compound & symmetry & system & theory & result \\
\hline
BaSrMgTaO$_6$ & #216 & - & r2SCAN & magnetic moment per atom 0.10 μ_B/atom \\
Na2Ni3Se4 & Fmmm & - & r2SCAN & hole mass along the b-axis 0.77 m₀; hole effective mass along the a axis 2.1 m₀; m$_h$* (∥ c) 2.2 m₀ \\
Mo2PdPt3 & Pmm2 & - & r2SCAN & stiffness matrix element C$_{44}$ 179 GPa; stiffness matrix element C$_{55}$ 88.2 GPa; stiffness matrix element C$_{66}$ 169 GPa \\
CaLaMg & #107 & - & r2SCAN & mean atomic volume 34.7 Å³/atom \\
(VO)$_2$F$_4$·3H$_2$O & #15 & - & HSE06 & calculated lowest direct bandgap 4.56 eV \\
ZrSnSb & P4/nmm & 119Sn Mössbauer spectrum & r2SCAN & Sn Mössbauer isomer shift with respect to CaSnO$_3$ or SnO$_2$ 1.87 mm/s; quadrupole splitting ΔE$_Q$ of Sn 1.63 mm/s; V$_{zz}$(Sn) -19.7 ×10²¹ V/m²; EFG asymmetry (Sn) 0.00 \\
Ca$_4$SbI$_5$ & #12 & - & r2SCAN+rVV10 & mean atomic volume 37.8 Å³/atom \\
Ti6C3ON2 & C2/m & - & r2SCAN & interband contribution to ε$_2$ at 3 eV 9.7; interband contribution to ε$_2$ at 5 eV 9.2 \\
La$_3$Au$_2$In$_9$ & #71 & - & r2SCAN & plasma frequency 3.45 eV; rms Fermi velocity ⟨v_F²⟩^(1/2) 5.96 ×10⁵ m/s; ρ·λ 26.5 ×10⁻¹⁶ Ω m²; lowest free-carrier plasma energy 2.83 eV; largest principal plasma frequency 3.78 eV; electrical resistivity times electron mean free path (ρ·λ) for transport along the best axis 23.3 ×10⁻¹⁶ Ω m² \\
Ca3Cu2Au4 & C2/m & - & r2SCAN & Ca 3d partial density of states at the Fermi level per eV per Ca atom 0.28; Cu 3d partial density of states at the Fermi level per eV per Cu atom 0.067; Au 5d partial density of states at the Fermi level per eV per Au atom 0.045 \\
Mn$_3$Ge & #223 & - & r2SCAN & volume-normalized absorption cross section of a small nanosphere in water (400–700 nm) 14 μm²/μm³; volume-normalized absorption cross section of a small nanosphere in water (700–1350 nm) 6.0 μm²/μm³ \\
CuMgInTe$_3$ & #8 & - & r2SCAN+rVV10 & energy separation between the two highest valence bands 0.04 eV \\